Simulation summary

Compound	Space group	System	Functional	Remark	Result
GaInPSb	P3m1	S substitutional on P, 1 of 9 replaced	r2SCAN+rVV10	doubtful	substitution energy 0.0 eV
GaRh4Sc3	R-3m	Si substitutional on Ga, 1 of 4 replaced	MACE-MPA-0 (machine-learned potential)	-	substitution energy 0.1 eV
rhombohedral lanthanum gallate	-	K substitutional on La, 1 of 8 replaced	r2SCAN meta-GGA	-	net μ_spin per cell 2 μB; highest spin magnetic moment among all atomic sites 0.164 μB
IrV3	Fm-3m	neutral vanadium vacancy (next to 8 V), 32-atom host supercell	r2SCAN meta-GGA	-	mean outward NN displacement Δr around the defect -0.037 Å; largest host-atom relaxation distance 0.037 Å
Hf2SnGeO8	Cmm2	neutral Sn-on-Ge antisite, 48-atom cell, from the pure elements	PET-MAD-S 1.6 (machine-learned potential)	-	formation energy -0.3 eV
(11-20)-oriented CsNdS2 surface	R-3m	4.2 Å thin film	HLE17	-	highest spin magnetic moment among all atomic sites 2.990 μB
titanium nitride	-	-	DFT (PBEsol)	-	near-Fermi-level density of states (DOS, window half-width ≈ 0.4 eV) 0.394 states/eV per atom
F2MnO8P2V	P-1	neutral P vacancy, 28-atom host supercell	HISS	doubtful	calculated max. energy gap near EF 1.585 eV; calculated highest occupied to lowest unoccupied eigenvalue gap 1.585 eV; net μ_spin per cell 3 μB; highest spin magnetic moment among all atomic sites 2.537 μB